Crystal & Symmetry & Theory & Remark & Excess enthalpy over a mechanical mixture of I4/mmm Ag$_3$Cu$_2$ and I4/mmm Li$_3$Cu$_2$ [meV atom⁻¹] \\
\hline
orthorhombic Li$_5$AgCu$_4$ & Cmmm, no. 65 & r2SCAN+SOC & doubtful: it includes the strain energy of another functional's geometry & -55.78 \\